With DFT (r2SCAN), we obtain for Li8SnO6 (R-3) a density-of-states mass of the electrons of 0.63 mₑ, an electron mass in the lightest direction of 0.58 mₑ, an electron mass in the heaviest direction of 0.68 mₑ, an electrons' distance to the next band at their edge of 3.78 eV, a density-of-states mass of the holes of 11.12 mₑ and a hole mass in the lightest direction of 2.45 mₑ.
Calculations on BLiO4Zn2 (Pc) with DFT (r2SCAN) yield a density-of-states mass of the electrons of 0.42 mₑ, an electron mass in the lightest direction of 0.39 mₑ, an electron mass in the heaviest direction of 0.44 mₑ, an electrons' distance to the next band at their edge of 2.77 eV, a density-of-states mass of the holes of 3.86 mₑ and a hole mass in the lightest direction of 1.55 mₑ.
Calculations on NaAgSe (Pnma) with r2SCAN+rVV10 yield a density-of-states mass of the electrons of 0.11 mₑ, an electron mass in the lightest direction of 0.10 mₑ, an electron mass in the heaviest direction of 0.16 mₑ, an electrons' distance to the next band at their edge of 1.56 eV, a density-of-states mass of the holes of 1.08 mₑ and a hole mass in the lightest direction of 0.21 mₑ.
With r2SCAN+D4, we obtain for AgHgIS (Pmma) a density-of-states mass of the electrons of 0.28 mₑ, an electrons' least distance to the next band, among the states near their edge of 0.70 eV, an electron mass in the lightest direction of 0.25 mₑ, an electron mass in the heaviest direction of 0.37 mₑ, an electrons' distance to the next band at their edge of 0.80 eV and a density-of-states mass of the holes of 3.72 mₑ.
With DFT (r2SCAN), we obtain for AlMg4PS4 (I-4) a density-of-states mass of the electrons of 0.69 mₑ, an electron mass in the lightest direction of 0.42 mₑ, an electron mass in the heaviest direction of 0.46 mₑ, an electrons' distance to the next band at their edge of 1.24 eV, a density-of-states mass of the holes of 15.69 mₑ and a hole mass in the lightest direction of 5.90 mₑ.
With DFT (r2SCAN), we obtain for Ba2Mn2SbPF2 (P4mm) a density-of-states mass of the electrons of 1.43 mₑ, an electron mass in the lightest direction of 1.05 mₑ, an electron mass in the heaviest direction of 6.52 mₑ, an electrons' distance to the next band at their edge of 0.10 eV, a density-of-states mass of the holes of 2.11 mₑ and a hole mass in the lightest direction of 0.37 mₑ.
Calculations on perovskite CrO3Tl with r2SCAN+U yield a density-of-states mass of the electrons of 0.37 mₑ, an electrons' least distance to the next band, among the states near their edge of 1.80 eV, an electron mass in the lightest direction of 0.35 mₑ, an electron mass in the heaviest direction of 0.39 mₑ, an electrons' distance to the next band at their edge of 1.92 eV and a density-of-states mass of the holes of 3.14 mₑ.
With r2SCAN+rVV10, we obtain for Cr2S3 (C2/m) a density-of-states mass of the electrons of 2.11 mₑ, an electron mass in the lightest direction of 0.16 mₑ, an electron mass in the heaviest direction of 19.46 mₑ, an electrons' distance to the next band at their edge of 0.73 eV, a density-of-states mass of the holes of 1.58 mₑ and a hole mass in the lightest direction of 0.68 mₑ.
With r2SCAN+D4, we obtain for CdAs2 (I4122) a density-of-states mass of the electrons of 0.30 mₑ, an electrons' least distance to the next band, among the states near their edge of 1.90 eV, an electron mass in the lightest direction of 0.11 mₑ, an electron mass in the heaviest direction of 0.45 mₑ, an electrons' distance to the next band at their edge of 2.66 eV and a density-of-states mass of the holes of 0.54 mₑ. Experiment gives it an electron mass of 0.2 m_e.
Calculations on ordered GeTe0.8Se0.2 (R3m) with r2SCAN+D4 yield a density-of-states mass of the electrons of 0.89 mₑ, an electrons' least distance to the next band, among the states near their edge of 0.23 eV, an electron mass in the lightest direction of 0.11 mₑ, an electron mass in the heaviest direction of 0.34 mₑ, an electrons' distance to the next band at their edge of 0.42 eV and a density-of-states mass of the holes of 2.46 mₑ.
With r2SCAN+rVV10, we obtain for In2Te3 (Cc) a density-of-states mass of the electrons of 0.14 mₑ, an electron mass in the lightest direction of 0.14 mₑ, an electron mass in the heaviest direction of 0.16 mₑ, an electrons' distance to the next band at their edge of 0.16 eV, a density-of-states mass of the holes of 0.79 mₑ and a hole mass in the lightest direction of 0.20 mₑ. As measured, In2Te3 (F-43m) has a hole mass of 1.23 m_e (300 K). As measured, In2Te3 (α, cubic, F-43m) has an electron mass of 0.7 m_e.
With DFT (r2SCAN), we obtain for SrIn2P2 (P63/mmc) a density-of-states mass of the electrons of 0.11 mₑ, an electron mass in the lightest direction of 0.09 mₑ, an electron mass in the heaviest direction of 0.13 mₑ, an electrons' distance to the next band at their edge of 0.80 eV, a density-of-states mass of the holes of 0.29 mₑ and a hole mass in the lightest direction of 0.08 mₑ.
With DFT (r2SCAN), we obtain for AgSbSe2 (Fd-3m) a density-of-states mass of the electrons of 0.74 mₑ, an electron mass in the lightest direction of 0.19 mₑ, an electron mass in the heaviest direction of 0.19 mₑ, an electrons' distance to the next band at their edge of 0.31 eV, a density-of-states mass of the holes of 2.45 mₑ and a hole mass in the lightest direction of 0.36 mₑ.
With r2SCAN+rVV10, we obtain for orthorhombic InS (Pnnm) a density-of-states mass of the electrons of 0.54 mₑ, an electron mass in the lightest direction of 0.17 mₑ, an electron mass in the heaviest direction of 0.51 mₑ, an electrons' distance to the next band at their edge of 0.99 eV, a density-of-states mass of the holes of 0.75 mₑ and a hole mass in the lightest direction of 0.30 mₑ. As measured, InS (Pnnm) has an electron mass of 0.4 m_e (orthorhombic).
With DFT (r2SCAN), we obtain for Te2W (P-6m2) a density-of-states mass of the electrons of 1.82 mₑ, an electron mass in the lightest direction of 0.52 mₑ, an electron mass in the heaviest direction of 0.63 mₑ, an electrons' distance to the next band at their edge of 0.90 eV, a density-of-states mass of the holes of 1.29 mₑ and a hole mass in the lightest direction of 0.49 mₑ.
Calculations on AsS3Tl3 (R3m) with r2SCAN+rVV10 yield a density-of-states mass of the electrons of 0.40 mₑ, an electron mass in the lightest direction of 0.39 mₑ, an electron mass in the heaviest direction of 0.45 mₑ, an electrons' distance to the next band at their edge of 1.16 eV, a density-of-states mass of the holes of 1.38 mₑ and a hole mass in the lightest direction of 0.38 mₑ.